Bi2 O2 Se1 (I4/mmm), Gd dopant on a Bi site, 1 in 10 by AM05+U → net spin magnetic moment per cell 7 Bohr magnetons, maximum site-projected spin moment 6.874 Bohr magnetons
Ba1 H4 O4 P2 (Ccce), neutral interstitial Cu, 44-atom cell by MS-B86bl → net spin magnetic moment per cell 0.999 Bohr magnetons, maximum site-projected spin moment 0.258 Bohr magnetons
Ba1 Cr1 O6 Se1 (C2), neutral interstitial Ne, 27-atom cell by mBJ → net spin magnetic moment per cell 6 Bohr magnetons, maximum site-projected spin moment 1.715 Bohr magnetons
B2 Mn1 O6 Sr1 (R-3), neutral Mn self-interstitial, 40-atom cell by r2SCAN+rVV10 → net spin magnetic moment per cell 19 Bohr magnetons, maximum site-projected spin moment 4.143 Bohr magnetons
cesium thallium manganese chloride Cs2TlMnCl6 (Fm-3m), neutral Mn monovacancy, 40-atom cell by HSE12s → net spin magnetic moment per cell 15 Bohr magnetons, maximum site-projected spin moment 4.559 Bohr magnetons
Rb2Co2NiS4 (Fmmm), neutral Ni-on-Co antisite, 36-atom cell by r2SCAN meta-GGA → net spin magnetic moment per cell 7 Bohr magnetons, maximum site-projected spin moment 1.062 Bohr magnetons
lanthanum zirconium niobium oxide LaZr2NbO8 (C2), neutral Zr monovacancy (4-fold site), 24-atom cell by AM05 → net spin magnetic moment per cell 4 Bohr magnetons, maximum site-projected spin moment 0.645 Bohr magnetons
Ga8 S2 Se3 Te3 (Cm), neutral Ga monovacancy (site 5 of 8), 32-atom cell by r2SCAN+D3(BJ) (remark: doubtful) → net spin magnetic moment per cell 0.224 Bohr magnetons, maximum site-projected spin moment 0.043 Bohr magnetons